Simulation summary

According to r2SCAN, Y2ScAlO6 (I4/m) has a theoretical E_g of 3.94 eV.
At the LAK level, CuLi2Sn (Fm-3m) shows a theoretical E_g of 0.00 eV.
At the PBEsol level, sodium niobate (NaNbO3) (R3c, rhombohedral) (+2.4% (0001) biaxial strain) shows a theoretical E_g of 2.61 eV. As measured, unstrained NaNbO3 (Pbcm) has a band gap of 3.4 eV (approximate typical value).
According to PBEsol, CuAgCl2 (P4/mmm, tetragonal) (remark: doubtful: the gap is so narrow that the bands may be crossed or inverted) has a theoretical E_g of 0.07 eV.
At the PBE level, BiScSe2Te (R3m, rhombohedral) shows a theoretical E_g of 1.21 eV.
At the PW91 level, a sheet of Nb2Mo2S5Se3 (+1% biaxial strain in its plane) shows a theoretical E_g of 0.00 eV.
At the AM05 level, RuBiFe2O6 (R3, rhombohedral) (at p = 3 GPa) shows a theoretical E_g of 0.00 eV.
At the HSE06@PBE level, Cd3F2Br4 (I4/mmm, tetragonal) shows a theoretical E_g of 2.99 eV.